Calculated properties

When a Ga atom (bonded to 4 O; 3.60 Å from the defect) at interstitial H (charge -1; as H on metal; nearest metals Ga at 1.7 Å, In at 1.8 Å, Ga at 2.3 Å, In at 2.8 Å and Ga at 3.6 Å) in amorphous In-Ga oxide (In:Ga = 1:5) is calculated with r²SCAN (remark: such values missed their lab check; a learned potential made the glass; usually not the lowest form at this charge; the sign means little, as η is near 1), the ⁷¹Ga quadrupole coupling constant (C_Q) is 21.1 MHz and the electric field gradient asymmetry parameter is 0.93.

We ran r²SCAN on a Ga atom (bonded to 5 O at 1.91 to 2.14 Å) in a-Ga$_2$O$_3$ (defect-free, quenched sample 5) (remark: such values missed their lab check; a learned potential made the glass) and found that its ⁷¹Ga quadrupole coupling constant (C_Q) is 16.0 MHz and its electric field gradient asymmetry parameter is 0.60.

When a Ga atom (bonded to 4 O; 3.39 Å from the defect) at interstitial H (charge -1; as H on metal; nearest metals Zn at 1.6 Å, Zn at 1.8 Å, In at 2.6 Å, Ga at 3.1 Å and Ga at 3.4 Å) in amorphous In-Ga-Zn-O (In:Ga:Zn = 2:3:1) is calculated with r²SCAN (remark: such values missed their lab check; a learned potential made the glass; usually not the lowest form at this charge; includes a lasting rearrangement of the glass), the ⁷¹Ga quadrupole coupling constant (C_Q) is 15.4 MHz and the electric field gradient asymmetry parameter is 0.28.

We ran r²SCAN on a Ga atom (bonded to 4 O; 3.84 Å from the defect) at an O vacancy (charge +2; the missing O was bonded to 1 Ga and 3 Zn; nearest metals Ga at 2.2 Å, Zn at 2.7 Å, Zn at 2.8 Å, Zn at 2.8 Å and Zn at 3.1 Å) in amorphous Ga-Zn oxide (Ga:Zn = 1:1) (remark: such values missed their lab check; a learned potential made the glass; includes a lasting rearrangement of the glass) and found that its ⁷¹Ga quadrupole coupling constant (C_Q) is 17.8 MHz and its electric field gradient asymmetry parameter is 0.70.